DFT results

[ωB97M-V//ωB97X-D3(BJ)] gaseous IrCl3(NH2)⁻, anion of: amidotrichloroiridium (remark: a ground state's spin is unsure): spin multiplicity of the lowest electronic state = 3
[ωB97M-V//ωB97X-D3(BJ)] gaseous MoSF2⁺, cation of: difluorosulfidomolybdenum: spin multiplicity of the lowest electronic state = 2
[ωB97M-V//ωB97X-D3(BJ)] gaseous Mo(C4H6)(CO), name: (butadiene)(carbonyl)molybdenum: spin multiplicity of the lowest electronic state = 1
[ωB97M-V//ωB97X-D3(BJ)] gaseous RuClBr2⁻, anion of: dibromochlororuthenium: spin multiplicity of the lowest electronic state = 5
[ωB97M-V//ωB97X-D3(BJ)] gaseous As(OMe)⁻, anion of: methoxoarsenic: spin multiplicity of the lowest electronic state = 2
[ωB97M-V//ωB97X-D3(BJ)] gaseous Mo(CH3)I3: spin multiplicity M of the ground electronic state = 3
[ωB97M-V//ωB97X-D3(BJ)] gaseous Mo(MeCp)2, name: bis(methylcyclopentadienyl)molybdenum: spin multiplicity of the lowest electronic state = 3
[ωB97M-V//ωB97X-D3(BJ)] gaseous RuO2F2, name: difluorodioxoruthenium: spin multiplicity of the lowest electronic state = 1
[ωB97M-V//ωB97X-D3(BJ)] gaseous AlH(OH)⁻, anion of: hydrido(hydroxo)aluminium: spin multiplicity of the lowest electronic state = 1
[ωB97M-V//ωB97X-D3(BJ)] gaseous SiS, name: silicon monosulfide: spin multiplicity of the lowest electronic state = 1
[ωB97M-V//ωB97X-D3(BJ)] gaseous RuF(CO)2⁺, cation of: dicarbonylfluororuthenium (remark: a ground state's spin is unsure): spin multiplicity of the lowest electronic state = 1
[ωB97M-V//ωB97X-D3(BJ)] gaseous PN, name: phosphorus mononitride: spin multiplicity of the lowest electronic state = 1